Computed values

[HSE06 on r2SCAN geometries] InGaZnO4 in the amorphous state, O atom (bonded to 1 In, 1 Ga and 1 Zn at 1.84 to 2.13 Å), non-defective cell, melt-quench realization 8 (remark: such values missed their lab check; a learned potential made the glass; the sign means little, as η is near 1): quadrupole coupling C_Q of ¹⁷O = 3.62 MHz